DFT results

Calculations on Ca4GeI4 [C2/m, no. 12] with r2SCAN+rVV10 yield a magnetization M of 0.00 μB/atom.

With DFT (r2SCAN), we obtain for HfNbC2 [P63/mmc, no. 194] a bulk modulus B of 276 GPa.